Calculated properties

Calculations on the prereaction complex for the Si(OCH3)2(CH2CH2CH3)(OB(OSiH3)2) + CH3OH channel of the gas-phase Si(OCH3)3(CH2CH2CH3) + B(OH)(OSiH3)2 reaction (singlet; second reactant: a molecular model of boron's hydroxyl; surface modeled: silica) with r2SCAN-D4//ωB97X-D3(BJ) (remark: not checked against measurements) yield an enthalpy change from the free reactants at 298 K of -35.7 kJ mol⁻¹.

Calculations on the reactant adduct in the vapor-phase protolysis step MoCl5 + CH3OH → Mo(CH3O)Cl4 + HCl (calculated as a doublet) with r2SCAN-D4//ωB97X-D3(BJ) (remark: not checked against measurements) yield an enthalpy change from the free reactants at 298 K of -67.4 kJ mol⁻¹.

Calculations on the reactant complex of the gas-phase ligand exchange Ir(acac)(CO)2 + Al(CH3)2Cl → IrCl(CO)2 + Al(acac)(CH3)2 (singlet; acac: acetylacetonate) with PBE0-D3(BJ)//ωB97X-D3(BJ) (remark: not checked against measurements) yield an enthalpy change from the free reactants at 298 K of -58.2 kJ mol⁻¹.

Calculations on the reactant complex of the gas-phase reaction MoO2Br2 + cyclo[NHSiH2NHSiH2] → MoO2(NHSiH2NHSiH2Br)Br (singlet; second reactant: a molecular model of a silazane ring of two Si; surface modeled: silicon nitride) with PBE0-D3(BJ)//ωB97X-D3(BJ) (remark: not checked against measurements; a structure keeps a stray imaginary mode) yield an enthalpy change from the free reactants at 298 K of -55.7 kJ mol⁻¹.

With r2SCAN-D4//ωB97X-D3(BJ), we obtain for an intermediate of the gas-phase ligand exchange Ir(CH2CHCH2)(CO)3 + AlH3 → IrH(CO)3 + AlH2(CH2CHCH2) (singlet, with both the old and the new bonds, off the path) (remark: not checked against measurements) an enthalpy change from the free reactants at 298 K of -99.1 kJ mol⁻¹.

Calculations on the product complex of the gas-phase silylation RuCp2 + SiH4 → Ru(SiH3)Cp + CpH (spin-zero state) with ωB97M-V//ωB97X-D3(BJ) (remark: not checked against measurements) yield an enthalpy change from the free reactants at 298 K of 48.4 kJ mol⁻¹.

Calculations on the gas-phase NbI5···BH3 adduct formed prior to ligand exchange to NbHI4 and BH2I (spin-zero state) with PBE0-D3(BJ)//ωB97X-D3(BJ) (remark: not checked against measurements) yield an enthalpy change from the free reactants at 298 K of -41.3 kJ mol⁻¹.

With PBE0-D3(BJ)//ωB97X-D3(BJ), we obtain for the reactant complex of the gas-phase ligand exchange Ta(CH3)3Cl2 + Si2H6 → TaH(CH3)3Cl + SiH3SiH2Cl (singlet) (remark: not checked against measurements) an enthalpy change from the free reactants at 298 K of -9.3 kJ mol⁻¹.